{"formula": "LuNaTe2", "sg": "R-3m", "xc": "r²SCAN+rVV10", "ΔHf [eV/atom]": -1.49}
{"formula": "Li2Ca2MgSn2Te6", "sg": "R3m", "xc": "a fit to the RPA's screening (on r²SCAN's bands)", "reciprocal screening length [Å⁻¹]": 1.11}